DFT results

compound, case, method, remark, "E_final − [E(isolated neutral passivated site) + E(H2, gas)] [eV]"
an As dangling bond (backed by two Ga and one As) near the interface of Al2O3 on As-terminated GaAs(001), "1.6 Å into the GaAs from interface 2, the lower As-terminated (001) face of GaAs against Al2O3, total charge 0, reaction: As-H + H′2 → As-H′ + HH′", HSE06 hybrid DFT, one path at one site in one model; an end point may not be fully relaxed; the path dips below its end; not checked against measurements, 0.29
"unsaturated bond on a Ge atom bonded to three other Ge atoms, close to the interface of HfO2 on Ge(001)", "0.7 Å into the Ge from interface 2, the lower (001) face of Ge against HfO2, total charge 0, reaction: Ge-H + H′2 → Ge-H′ + HH′", HSE06 hybrid DFT, one path at one site in one model; an end point may not be fully relaxed; not checked against measurements, 0.11